DFT results

| Compound | Symmetry | Case | Functional | Remark | Result |
|---|---|---|---|---|---|
| WRu3CoSi5 | P4mm | (110) surface, 8.2 Å film | DFT (r2SCAN) | - | density of states within about 0.2 eV of the Fermi energy 0.483 states/eV per atom |
| MoCr8 | I4/mmm | - | hybrid DFT (HSE06) | - | density of states within about 0.2 eV of the Fermi energy 0.423 states/eV per atom |
| ZrIrPtZn | I-4m2 | (100) surface, 4.1 Å film | DFT (r2SCAN) | - | density of states within about 0.2 eV of the Fermi energy 0.508 states/eV per atom |
| PtAg3 | - | (11-20) film, about 8 Å thick ({110} on the underlying cubic axes), with Mg for the outermost Ag | HSEsol | doubtful | density of states within about 0.2 eV of the Fermi energy 0.320 states/eV per atom |
| tetragonal Hf4Se | I-42d | (100) slab, 12.4 Å film | hybrid DFT (HSE06) | - | density of states within about 0.2 eV of the Fermi energy 0.454 states/eV per atom |
| trigonal Sn2Zr4CN | P-3m1 | (11-20) slab, 8.3 Å film | r2SCAN+rVV10+SOC | - | density of states within about 0.2 eV of the Fermi energy 0.457 states/eV per atom |
| hexagonal tantalum metal | P63/mmc | (0001) slab, 5.0 Å film | MS0 | - | density of states within about 0.2 eV of the Fermi energy 1.773 states/eV per atom |
| orthorhombic NiScP | Pnma | (001) slab, 7.0 Å film | WC | - | density of states within about 0.2 eV of the Fermi energy 0.657 states/eV per atom |
| TaNi2Al | Fm-3m | (110) surface, 12.6 Å film | MGGAC | - | density of states within about 0.2 eV of the Fermi energy 0.597 states/eV per atom |
| hexagonal Cu2CeMg | P63/mmc | - | N12 | - | density of states within about 0.2 eV of the Fermi energy 2.661 states/eV per atom |
| Ni7Co2 | - | (11-20)-cut slab, about 8 Å thick ({211} on the underlying cubic axes), with Fe for the outermost Ni | hybrid DFT (HSE06) | - | density of states within about 0.2 eV of the Fermi energy 0.210 states/eV per atom; spin polarization around the Fermi energy 6.64 %; highest spin magnetic moment among all atomic sites 3.336 μB |
| tetragonal Al2Ni2Y | I4/mmm | - | DFT (r2SCAN) | - | density of states within about 0.2 eV of the Fermi energy 0.624 states/eV per atom |
| tetragonal PtCeSi | I41md | - | DFT (r2SCAN) | - | density of states within about 0.2 eV of the Fermi energy 1.551 states/eV per atom |
| tetragonal Ti5Se4 | I4/m | - | OFR2 | - | density of states within about 0.2 eV of the Fermi energy 0.755 states/eV per atom |
| HfCo2P2 | P-3m1 | (11-20) surface, 12.7 Å film | DFT (PBEsol) | - | density of states within about 0.2 eV of the Fermi energy 0.832 states/eV per atom |
| orthorhombic indium antimony telluride | Immm | (100) slab, 6.5 Å film | hybrid DFT (HSE06) | - | density of states within about 0.2 eV of the Fermi energy 0.476 states/eV per atom |
| YB2C | Pbam | (100) surface, 13.4 Å film | DFT (r2SCAN) | - | density of states within about 0.2 eV of the Fermi energy 0.174 states/eV per atom |
| tetragonal NiNb2 | I4/mcm | (100) slab, 9.2 Å film | DFT (LDA) | - | density of states within about 0.2 eV of the Fermi energy 1.256 states/eV per atom |
| orthorhombic Ni3Ge | Pmmn | (001) slab, 8.6 Å film | DFT (LDA) | - | density of states within about 0.2 eV of the Fermi energy 1.004 states/eV per atom |
| orthorhombic ordered Ge0.4Si0.6C | Imm2 | - | DFT (LDA) | - | density of states within about 0.2 eV of the Fermi energy 0.140 states/eV per atom |
| Au3Cu2Ge | P4/mmm | (110) surface, 4.4 Å film | DFT (r2SCAN) | doubtful | density of states within about 0.2 eV of the Fermi energy 0.311 states/eV per atom |
| orthorhombic Cu5Co2 | Immm | (100) slab, 6.1 Å film | DFT (r2SCAN) | doubtful | density of states within about 0.2 eV of the Fermi energy 0.451 states/eV per atom; spin polarization around the Fermi energy -11.28 % |
| tetragonal Mo3TaTi2 | P4mm | - | DFT (PBEsol) | - | density of states within about 0.2 eV of the Fermi energy 1.131 states/eV per atom |
| tetragonal Al3CuRh2 | P4/mmm | (101) slab, 11.2 Å film | OFR2 | - | density of states within about 0.2 eV of the Fermi energy 0.409 states/eV per atom |
| CoCu3Al4 | P4/mmm | - | hybrid DFT (HSE06) | - | density of states within about 0.2 eV of the Fermi energy 0.139 states/eV per atom; spin polarization around the Fermi energy 2.59 %; highest spin magnetic moment among all atomic sites 1.107 μB |
| Rh7Ni2 | P-31m | (10-10) surface, 7.9 Å film | hybrid DFT (HSE06) | - | density of states within about 0.2 eV of the Fermi energy 0.521 states/eV per atom; spin polarization around the Fermi energy -47.47 %; highest spin magnetic moment among all atomic sites 1.468 μB |
| tetragonal NiIr2O6 | P42/mnm | (100) slab, 8.9 Å film | DFT (r2SCAN) | - | density of states within about 0.2 eV of the Fermi energy 0.455 states/eV per atom; spin polarization around the Fermi energy -3.86 %; highest spin magnetic moment among all atomic sites 1.570 μB |
| CoFe | Pm-3m | (110) surface, 9.9 Å film | hybrid DFT (HSE06) | - | density of states within about 0.2 eV of the Fermi energy 0.184 states/eV per atom; spin polarization around the Fermi energy 17.89 %; highest spin magnetic moment among all atomic sites 3.371 μB |
| NbCo2 | P63/mmc | (10-10) surface, 12.2 Å film | DFT (PBEsol) | - | density of states within about 0.2 eV of the Fermi energy 1.499 states/eV per atom; spin polarization around the Fermi energy 1.17 %; highest spin magnetic moment among all atomic sites 0.778 μB |
| tetragonal PdCo2Fe3 | P4/mmm | (101) slab, 10.4 Å film | DFT (PBEsol) | - | density of states within about 0.2 eV of the Fermi energy 0.686 states/eV per atom; spin polarization around the Fermi energy -53.55 %; highest spin magnetic moment among all atomic sites 2.973 μB |
| tetragonal CoCrV2 | P4/mmm | (110) slab, 6.1 Å film | DFT (r2SCAN) | doubtful | density of states within about 0.2 eV of the Fermi energy 1.009 states/eV per atom; spin polarization around the Fermi energy -21.81 %; highest spin magnetic moment among all atomic sites 2.550 μB |
| BaBi3 | Pm-3m | (311) surface, 9.1 Å film | DFT (r2SCAN) | doubtful | density of states within about 0.2 eV of the Fermi energy 0.393 states/eV per atom |